Crystal	System	Theory	Remark	Result
loss of one O atom from adsorbed WOI2 to the W(110) surface, leaving WI2* and O*	-	rev-vdW-DF2	this method puts whole depositions too far uphill; a bond is so stretched that an adsorbate may be little more than its pieces	reaction energy E_rxn, non-interacting separate adsorbates -0.65 eV
the reaction Mo(cyclo[CCHCHCHCHCH])* → Mo* + cyclo[CCHCHCHCHCH]* on Si-terminated hexagonal MoSi2(10-11)	-	optB88-vdW//rev-vdW-DF2	this method puts whole depositions too far uphill	reaction energy E_rxn, non-interacting separate adsorbates 1.11 eV
splitting of an adsorbed CO species into atomic C and atomic O, both adsorbed on Rh(111)	-	rev-vdW-DF2	not checked against measurements	reaction energy E_rxn, non-interacting separate adsorbates 0.96 eV
breakdown of CHNH2 already adsorbed on nickel (111) into NH2* and CH*	-	r2SCAN+rVV10//rev-vdW-DF2	not checked against measurements	reaction energy E_rxn, non-interacting separate adsorbates -0.50 eV
the reaction Ir(CH2CHCH2)2* + O* → Ir(CH2CHCH2)* + CH2CH(CH2)O* on Ir(111)	-	RPBE//rev-vdW-DF2	this method puts whole depositions too far uphill	reaction energy E_rxn, non-interacting separate adsorbates -0.11 eV
the reaction CH3C(CH2)CH3* → CH3C(CH)CH3* + H* on Ru(0001)	-	rev-vdW-DF2	not checked against measurements	reaction energy E_rxn, non-interacting separate adsorbates -0.37 eV
loss of one Cl atom from adsorbed SiH3Cl to the Cu(111) surface, leaving SiH3* and Cl*	-	rev-vdW-DF2	not checked against measurements	reaction energy E_rxn, non-interacting separate adsorbates -0.50 eV
carbon-doped oxide (SiCOH) with two CH3 for every three Si (amorphous Si27C18O45H54 model)	reaction Si-CH3 + NH3 → Si-NH2 + CH4 of one molecule with one Si-CH3 bond, lowest among the bonds of this kind examined	r2SCAN on r2SCAN+rVV10 geometries	the same calculation in r2SCAN+rVV10 missed its lab check on reaction energies; the glass is a bond-switching model	ΔEr (free gas + empty glass → reacted glass + free gaseous byproduct, < 0 if favorable) -0.85 eV
ligand dissociation MoO2(acac)* → acac* + MoO2* on the (110) facet of Mo	acac: acetylacetonate	RPBE//rev-vdW-DF2	this method puts whole depositions too far uphill	reaction energy E_rxn, non-interacting separate adsorbates -0.63 eV
fragmentation of adsorbed SiH3SiH2 into SiH3 and SiH2 adspecies on Si-terminated Mo5Si3(110)	-	RPBE//rev-vdW-DF2	not checked against measurements	reaction energy E_rxn, non-interacting separate adsorbates -0.50 eV
CH3CH* → CH3C* + H* on C49 TiSi2(021) (Si-terminated, a < c < b setting)	-	RPBE//rev-vdW-DF2	not checked against measurements	reaction energy E_rxn, non-interacting separate adsorbates -0.19 eV
amorphous organosilicate dielectric (SiCOH) averaging 0.33 methyl groups per silicon atom (simulated as Si30C10O55H30)	reaction Si-CH3 + H2 → Si-H + CH4 of one molecule with one Si-CH3 bond, a single 1.84 Å bond, picked for its low TS energy, between the attacked Si (bound to 3 O, 1 C) and the leaving C (bound to 3 H, 1 Si, angles to the bond 109°, 110°, 115°)	r2SCAN+rVV10	this method missed its lab check on reaction energies; the glass is a bond-switching model	ΔEr (free gas + empty glass → reacted glass + free gaseous byproduct, < 0 if favorable) -0.11 eV
amorphous MoO3 with 4.1 OH per nm² (a model of molybdenum's native oxide)	reaction Hf(NMe2)4 → Hf(NMe2)3* + NMe2* (Hf(NMe2)4 = tetrakis(dimethylamido)hafnium) at a full inhibitor layer of acetic acid (bound by AcOH + OH* → C2H3O2* + H2O; 4.1 per nm²), less one molecule per cell,, 1.46 nm² cell	rev-vdW-DF2//r2SCAN+rVV10	not checked against measurements; a structure isn't fully relaxed; one patch of a glass that a learned potential made; other bonds change too; the reference layer relaxed to a lower form	reaction energy with the products still adsorbed, referenced to the separated reactants -1.71 eV
dissociation of adsorbed Ta(NH2)Br to adsorbed TaBr and NH2 on N-terminated ε-TaN(10-11)	-	r2SCAN+rVV10//rev-vdW-DF2	this method puts whole depositions too far uphill	reaction energy E_rxn, non-interacting separate adsorbates -0.05 eV
amorphous hydrogenated silicon carbonitride (a-SiCN:H) containing 39 at.% hydrogen (Si36N22C28H54 model)	reaction Si-C + HCl → Si-Cl + H-C of one molecule with one Si-C bond, a single 1.92 Å bond, picked for its low TS energy, between the attacked Si (bound to 2 N, 2 C) and the leaving C (bound to 1 H, 3 Si, angles to the bond 93°, 102°, 146°)	r2SCAN on r2SCAN+rVV10 geometries	the same calculation in r2SCAN+rVV10 missed its lab check on reaction energies; the glass is a bond-switching model	reaction energy relative to the gas-phase molecule and the pristine glass (negative = exothermic) -0.83 eV
dissociation of adsorbed Al(N(CH3)2)(Cp) into adsorbed Al(N(CH3)2) and adsorbed Cp on the Al/Ir-terminated IrAl(110) surface	-	optB88-vdW//rev-vdW-DF2	this method puts whole depositions too far uphill	reaction energy E_rxn, non-interacting separate adsorbates -0.01 eV
elementary step *NO → *N + *O on the Al/Rh-terminated (110) surface of RhAl	-	RPBE//rev-vdW-DF2	not checked against measurements	reaction energy E_rxn, non-interacting separate adsorbates -1.68 eV
wz-CoO(0001) with 5.7 bridging OH nm⁻², as a model of the native oxide on cobalt	reaction MoCl5 → MoCl5* (between the inhibitors) at a full inhibitor layer of acetic acid (bound by AcOH + OH* → C2H3O2* + H2O; 5.7 per nm²), less one molecule per cell,, lateral cell area: 1.40 nm²	r2SCAN+rVV10	not checked against measurements; its electronic state is in doubt	reaction energy with the products still adsorbed, referenced to the separated reactants -2.21 eV
the reaction Al(CH3CH(CH2)CH3)3Cl* + TiCpCl2* → Al(CH3CH(CH2)CH3)2Cl* + Ti(CH3CH(CH2)CH3)CpCl2* on Al-terminated Al3Ti(110)	-	optB88-vdW//rev-vdW-DF2	this method puts whole depositions too far uphill	reaction energy E_rxn, non-interacting separate adsorbates 0.61 eV
surface reaction CH3CC* → CH2CC* + H* on the Si-terminated MnP-type RhSi(011) surface (axes b < a < c)	-	RPBE//rev-vdW-DF2	not checked against measurements	reaction energy E_rxn, non-interacting separate adsorbates 0.95 eV
Si(100)-(2×1), with one H on each dimer atom	reaction Si-H* + MoO2Cl2 → Si-MoO2Cl* + HCl (with one of its O inserted into a bond of the surface), 1.18 nm² cell	HSE06-D3(BJ)//r2SCAN+rVV10	not checked against measurements; a structure isn't fully relaxed; other bonds change too	ΔEr for non-interacting reactants going to non-interacting products 0.13 eV; product desorption energy 0.54 eV
surface reaction CH2NH_ads → CH2N_ads + H_ads on NiSi(010) terminated by both Ni and Si atoms (axis convention b < a < c)	-	rev-vdW-DF2	not checked against measurements	reaction energy E_rxn, non-interacting separate adsorbates 0.51 eV
surface reaction CH3CH* → CH3* + CH* on the Si termination of HfSi(210) indexed with b < c < a	-	RPBE//rev-vdW-DF2	not checked against measurements	reaction energy E_rxn, non-interacting separate adsorbates 0.64 eV
reaction cyclo[CH(SiI)CHCHCHCH]* → cyclo[CH(Si)CHCHCHCH]* + I* on Si-terminated CoSi2(111)	-	r2SCAN+rVV10//rev-vdW-DF2	not checked against measurements	reaction energy E_rxn, non-interacting separate adsorbates -0.56 eV
reaction Al(acac)(CH3)2* → Al(CH3)2* + acac* on Al-terminated θ-CuAl2(001)	acac: acetylacetonate	optB88-vdW//rev-vdW-DF2	this method puts whole depositions too far uphill; the surface itself rearranges	reaction energy E_rxn, non-interacting separate adsorbates 0.68 eV
a-Al2O3 with a surface OH coverage of 7.2 per nm²	reaction [C2H2N3]* + Mo(CO)6 → [C2H2N3]Mo(CO)5* + CO at a full inhibitor layer of 1,2,4-triazole (bound by triazole + OH* → C2H2N3* + H2O; 2.7 per nm²), less one molecule per cell,, lateral cell area: 1.11 nm²	optB88-vdW//r2SCAN+rVV10	not checked against measurements; one patch of a glass that a learned potential made; the slab has a lower form	reaction energy with the products still adsorbed, referenced to the separated reactants -0.24 eV
AlN(0001) surface terminated by NH2 on three quarters of the top Al and by NH3 on the remaining quarter	reaction N-H* + SiMe3(NMe2) → N-SiMe3* + HNMe2 (SiMe3(NMe2) = (dimethylamino)trimethylsilane), lateral cell area: 1.00 nm²	HSE06-D3(BJ)//r2SCAN+rVV10	not checked against measurements; the polar slab has an unscreened field	reaction energy with the products still adsorbed, referenced to the separated reactants 0.15 eV; ΔEr for non-interacting reactants going to non-interacting products 0.60 eV; product desorption energy 0.45 eV
surface reaction SiF2* → SiF* + F* on the Ni-terminated δ-Ni2Si(100) surface (axes b < a < c)	-	r2SCAN+rVV10//rev-vdW-DF2	not checked against measurements	reaction energy E_rxn, non-interacting separate adsorbates 0.72 eV
amorphous HfO2 with 6.7 OH per nm²	reaction O-H* + Ru(tmm)(CO)3 → O-Ru(CO)3(tmm·H)* (Ru(tmm)(CO)3 = tricarbonyl(trimethylenemethane)ruthenium) at a full inhibitor layer of 3-hexyne (bound by hexyne + H* → C6H11*; 2.5 per nm²), less one molecule per cell,, 1.19 nm² cell	HSE06-D3(BJ)//r2SCAN+rVV10	not checked against measurements; one patch of a glass that a learned potential made	reaction energy with the products still adsorbed, referenced to the separated reactants -0.22 eV
amorphous TiO2	reaction Ti-O + H2O → Ti-OH + H-O of one molecule with one Ti-O bond, mean over 3 typical bonds	PBE0-D3(BJ) on r2SCAN+rVV10 geometries	the same calculation in r2SCAN+rVV10 missed its lab check on reaction energies; a learned potential made the glass; the search is unsure in glasses with a metal; at some sites the attacked bond doesn't fully break	reaction energy relative to the gas-phase molecule and the pristine glass (negative = exothermic) 0.63 eV
a-Si2N2O (NH2: 1.7 nm⁻², OH: 3.4 nm⁻², NH: 3.4 nm⁻²)	reaction PH2(tBu) → C4H10P* + H* (by P-H scission, with the H going to the surface's N or O, opening one of the surface's Si-N bonds; PH2(tBu) = (tert-butyl)phosphine), lateral cell area: 1.18 nm²	rev-vdW-DF2//r2SCAN+rVV10	not checked against measurements; its edge-sharing tetrahedra may be unusually reactive; one patch of a glass that a learned potential made; the slab has a lower form	ΔEr for forming the adsorbed products from the non-interacting reactants, with the surface annealed -0.34 eV
methyl-terminated amorphous SiO2 with residual OH (2.8 Si-CH3 and 1.4 OH per nm²), a model of SiOCH	reaction Ru(tmm)(CO)3 → Ru(tmm)(CO)2* + CO (Ru(tmm)(CO)3 = tricarbonyl(trimethylenemethane)ruthenium) at a full inhibitor layer of bis(dimethylamino)dimethylsilane (bound by SiMe2(NMe2)2 + H* → SiC4H12N* + C2H7N; 0.7 per nm²), lateral cell area: 1.45 nm²	ωB97M-V//r2SCAN+rVV10	not checked against measurements; one patch of a glass that a learned potential made; the slab may have a lower form	ΔEr for non-interacting reactants going to non-interacting products 0.96 eV